DFT results

crystal  symmetry  system  theory  remark  result
orthorhombic B4BiAsSb2  Amm2  +0.8% biaxial strain in the (001) plane  LAK  -  absorption edge at α = 10 μm⁻¹ 2.881 eV; spectral reflectance at 589 nm 31.79 %; n(589 nm) 3.584; absorption index k at 589 nm 0.065; n(193 nm) 2.150; absorption index k at 193 nm 3.092
trigonal W2VS4Te2  P3m1  -  PBEsol+SOC  -  net magnetization 0.10 μB/atom
monoclinic B2SbAs  Cm  +3% uniaxial strain along [100], other dimensions held  GGA-PBEsol  -  average electron effective mass 0.29 mₑ
tetragonal NbW2Co4  I4mm  -  PBEsol+DMFT  -  largest paramagnetic-state d-shell local moment at long times 1.157 μ_B; largest instantaneous d-electron local moment 1.727 μ_B; effective mass enhancement 2.494
hexagonal Sc3Zr3MnSb2  P-62m  at 2 GPa  r²SCAN  -  net magnetization 0.23 μB/atom
monoclinic K4CuAgSbBi  Cm  -  AM05  -  computed band gap 0.95 eV
monoclinic Sc4PAsBi2  P2/m  -1% biaxial strain in the (010) plane  r2SCAN+rVV10  -  density of states N(E) averaged over approximately EF ± 0.2 eV 0.206 states/eV per atom
rhombohedral Nb2ZnAl3  R-3m  -  MACE-MPA-0 (machine-learned potential)  without LO-TO splitting  top zone-centre optical mode 522 1/cm